compound & space group & case & functional & remark & result \\
\hline
monoclinic HfO2 & P21/c & Lu on Hf's site next to interstitial Li, charge 0, atom: Li with 5 O at 1.81 to 2.19 Å, 2 Hf at 2.44 to 2.83 Å and 1 Lu at 2.59 Å, part of the defect & PBEsol ΔSCF on r2SCAN geometries & such values missed their lab check, which had only other elements & Li 1s binding energy minus that of lithium substituting for hafnium in charge state -3 0.85 eV \\
wurtzite GaN & P63mc & Li on Ga's site next to interstitial H, charge -1, atom: Li with 1 H at 1.81 Å, 3 N at 1.92 Å and 3 Ga at 2.66 Å, part of the defect & r2SCAN ΔSCF & such values missed their lab check, which had only other elements & Li 1s binding energy minus that of lithium substituting for gallium in charge state -2 0.99 eV; Li 1s initial-state CLS vs. Li_Ga (q = -2) 1.14 eV; final-state screening term in ΔE$_B$(Li 1s) relative to Li_Ga(q = -2) -0.15 eV \\